DFT results

B2GP-PLYP-D3(BJ)//ωB97X-D3(BJ) run on gaseous Cr(C2H4)(CO)4, name: tetracarbonyl(ethylene)chromium (remark: not checked against measurements; spin-contaminated) finished: vertical electron affinity (VEA) = 0.78 eV, EA_adiab = 1.19 eV, VDE of the anion = 1.83 eV
ωB97M-V//ωB97X-D3(BJ) run on gaseous V(NtBu)Cl3, name: (tert-butylimido)trichlorovanadium (remark: not checked against measurements) finished: vertical electron affinity (VEA) = 2.43 eV